Computed values

Calculations on the Si–N bond-breaking reaction between OH⁻ and a cluster mimicking silicon nitride (Si(OH)3-NHSiH3) under aqueous conditions (associative attack at 1 molar etchant, with 4 more water molecules included explicitly) with LC-ωPBE-D3(BJ)/SMD//B3LYP-D4 (remark: this method missed its lab check; in ωB97M-V/SMD it lies below a neighboring minimum, so is no barrier from that side) yield a TS3 free energy vs. free reactants (H transfer with Si-N bond rupture, 25 °C) of 28.8 kJ/mol.

Calculations on the wet-etch step in which aqueous OH⁻ breaks the Si-O bond of the SiO2 cluster model SiF3-OSiH3 (associative attack at 1 molar etchant, with 6 more water molecules included explicitly) with r2SCAN-D4/SMD//B3LYP-D4 (remark: this method missed its lab check; in ωB97M-V/SMD it lies below a neighboring minimum, so is no barrier from that side) yield a G_rel of the 3rd TS (2 H transfers, T = 25 °C, separated reactants as reference) of -37.6 kJ/mol and a G(TS4) − G(separated reactants) for H transfer at 25 °C of -37.3 kJ/mol.

Calculations on the aqueous cleavage of the Si-N bond of SiF3-NHSiH3 (a cluster model of silicon nitride) by H3PO4 (2 further explicit waters, etchant at 1 mol/L, associative path) with ωB97M-V/C-PCM//B3LYP-D4 (remark: this method missed its lab check; no saddle was found, so a constrained structure stands in for it) yield a relative Gibbs energy of TS3 (Si-N scission, 25 °C, separated reactants = 0) of 20.5 kJ/mol.

Calculations on aqueous OH⁻ etching of the Si–Si bond in SiF3-SiH2PH2, a cluster model of P-doped Si (associative attack at 1 molar etchant, with 3 more water molecules included explicitly) with ωB97M-V/C-PCM//B3LYP-D4 (remark: this method missed its lab check; in ωB97M-V/SMD it lies below a neighboring minimum, so is no barrier from that side) yield a G_rel of the 3rd TS (2 H transfers, T = 25 °C, separated reactants as reference) of -22.5 kJ/mol.

Calculations on Si–N bond scission by aqueous HF/HCl in the SiN_x model cluster Si(NH2)(OH)2-NHSiH3 (microsolvated by 3 additional H2O, c(preassociated etchant) = 1 mol/L, associative path) with PBE0-D3(BJ)/SMD//B3LYP-D4 (remark: this method missed its lab check; no saddle was found, so a constrained structure stands in for it) yield a relative Gibbs energy of TS3 (Si-N scission, 25 °C, separated reactants = 0) of -56.3 kJ/mol.

With PBE0-D3(BJ)/SMD//B3LYP-D4, we obtain for the reaction of HBr with Al(OH)2(H2O)–PH2 (model compound for AlP) that cleaves the Al–P linkage in aqueous solution (with 3 extra waters treated explicitly, 1 mol L⁻¹ preassembled etchant, metal first coordinates the incoming group) (remark: this method missed its lab check; in ωB97M-V/SMD it lies below a neighboring minimum, so is no barrier from that side; includes the metal's uptake of water; the metal may hold too few waters) a relative Gibbs energy of TS3 (Al-P scission, 25 °C, separated reactants = 0) of -52.2 kJ/mol.

With r2SCAN-D4/SMD//B3LYP-D4, we obtain for the reaction of H3PO4 with SiF3–NHBH2 (model compound for SiBN) that cleaves the Si–N linkage in aqueous solution (associative attack at 1 molar etchant, with 3 more water molecules included explicitly) (remark: this method missed its lab check; in ωB97M-V/SMD it lies below a neighboring minimum, so is no barrier from that side) a relative Gibbs energy of TS3 (Si-N scission, 25 °C, separated reactants = 0) of 24.2 kJ/mol.

Calculations on the Zr-O cleavage reaction in the wet etch of Zr silicate by aqueous HF2⁻ (model cluster ZrF3-OSi(OH)3) (pathway with the entering group first bound to the metal, at 1 M etchant with 3 more explicit waters) with LC-ωPBE-D3(BJ)/SMD//B3LYP-D4 (remark: this method missed its lab check; in ωB97M-V/SMD it lies below a neighboring minimum, so is no barrier from that side; includes the metal's uptake of water; the metal may hold too few waters; forms with a further bridge, which can be much lower, were left out) yield a Gibbs free energy change at 25 °C from the isolated reactants to the third transition state (transfer of hydrogen) of -114.8 kJ/mol.

Calculations on the aqueous oxidation of the Ge-Si bond of GeHF2-SiH3 (a cluster model of SiGe) by H2O2 (3 further explicit waters, etchant at 1 mol/L, multistep oxidation) with LC-ωPBE-D3(BJ)/SMD//B3LYP-D4 (remark: this method missed its lab check) yield a Gibbs energy of the third transition state relative to the separated reactants (Ge-O forms, O-O breaks and 2 H transfers, 25 °C) of 109.3 kJ/mol.

Calculations on the aqueous cleavage of the Ge-O bond of Ge(OH)F2-OSiH3 (a cluster model of SiGe's oxide) by H3PO4 (3 further explicit waters, etchant at 1 mol/L, associative path) with ωB97M-V/C-PCM//B3LYP-D4 (remark: this method missed its lab check; in ωB97M-V/SMD it lies below a neighboring minimum, so is no barrier from that side) yield a Gibbs free energy change at 25 °C from the isolated reactants to the third transition state (transfer of hydrogen) of -20.7 kJ/mol and a G(TS4) − G(separated reactants) for H transfer at 25 °C of -4.6 kJ/mol.